amorphous SiO₂ bearing 4.1 Si-CH₃ per nm², with adsorbed N₂H₄, coverage 0.69 per nm², intact | ωB97M-V//r²SCAN+rVV10 (remark: not checked against measurements; one small patch, and a learned potential made the glass) | adsorption energy (negative if bound) -0.54 eV
a-InGaZnO₄ obtained at a quenching rate of 270 K ps⁻¹, Zn atom (bonded to 4 O; 3.19 Å from the defect) at interstitial H (charge -1; as a hydroxyl; nearest metals Zn at 2.2 Å, Zn at 2.3 Å, In at 2.5 Å, In at 2.6 Å and In at 2.7 Å) | LAK on r²SCAN geometries (remark: such values missed their lab check; a learned potential made the glass; metals trap two of the electrons, and in HSE06 such forms are almost never as stable as charge +1; includes a lasting rearrangement of the glass) | quadrupole coupling C_Q of ⁶⁷Zn 36.3 MHz